Calculated properties

BaSr3Br4I4 (I4mm) by optB86b-vdW (remark: doubtful: it includes the strain energy of another functional's geometry) -> energy of mixing from BaBrI and SrBrI in the P4/nmm structure 3.969 meV/atom
BaSrBr<sub>2</sub>I<sub>2</sub> (#74) by hybrid DFT (HSE06) (remark: doubtful: it includes the strain energy of another functional's geometry) -> energy of mixing from BaBrI and SrBrI in the P4/nmm structure 4.604 meV/atom